compound  method  remark  result
F-43m ZnSe(110) on P4mm PbTiO3(210), fit 3  r2SCAN+rVV10 with HSE06 band edges  -  VBO (ZnSe relative to PbTiO3) 0.816 eV; CBO (ZnSe relative to PbTiO3) 0.300 eV
W (110)–ML ZrSe3 interface  r2SCAN+rVV10 with HSE06 band edges  the sheet didn't stay whole; this method failed a lab check: a barrier's change between two contacts, against spectra  barrier height Φ_Bn 0.109 eV; barrier height Φ_Bp 1.11 eV
orthorhombic SrZnO2 (001)/tetragonal CuInSe2 (101) interface  r2SCAN+rVV10  -  separation work 0.954 J m-2; shortest interatomic distance across the interface 2.10 Å; interfacial dipole -0.813 eV
MgAl2S4 on PtTeSe  r2SCAN+rVV10 with HSE06 band edges  -  CBO (MgAl2S4 relative to PtTeSe) 1.54 eV